(010)-oriented TiHfSi2 surface (Pmc2_1, orthorhombic), 10.3 Å slab
functional: GGA-PBE
work function φ: 3.93 eV

MgSiN2 (R3m), C substituting for N (4-fold site), 7.14% C
functional: GGA-PBEsol
theoretical largest energy gap near the Fermi level: 0.614 eV
theoretical HOMO-LUMO gap: 0.000 eV
expt.: undoped MgSiN2 (Pna21): band gap = 5.6 eV (X-ray emission and absorption)

TiSi5C6 (P3m1), N substituting for C (site 6 of 6), 16.7% N
functional: r²SCAN
remark: doubtful: the moment doesn't fit the electron count, so bands are partly filled on this k-mesh
total spin magnetic moment of the cell: 0.620 μ_B
maximum atom-resolved spin moment: 0.282 μ_B

Fe4ZrHf (P-6m2, hexagonal), neutral missing Hf atom (v(Hf)), 36 atoms/cell
functional: GGA-PBEsol
average displacement of first-nearest-neighbor atoms away from the defect site: -0.038 Å
maximum atomic displacement in the host lattice: 0.379 Å